Simulation summary

formula; space group; theory; remark; energy of mixing from Ni8GeSi3 and Pt8GeSi3 in the Pm structure [meV/atom]
Ni7PtGeSi3; Pm; revTPSS; doubtful: it includes the strain energy of another functional's geometry; 9.544